First-principles data

[r2SCAN+rVV10] amorphous SiO2 with 4.1 OH per nm², band of the bend of CH bonded to two C and Hf (mixed with the C-C stretch of CH bonded to two C and Hf; the 4th highest in wavenumber of 6 such; 2 modes per cell) at the reacting site before the step O-H* + (O)2Hf(C5H5)(NMe2)* → (O)3Hf(C5H5)* + HNMe2 (earlier: HfCp(NMe2)3 binds at O-H and loses NMe2 as HNMe2, then the grafted group loses NMe2 as HNMe2 to another O-H), 1.5 nm² cell (remark: not checked against measurements; one small patch, and a learned potential made the glass): infrared intensity (per cell, field normal to the surface) = 52 km/mol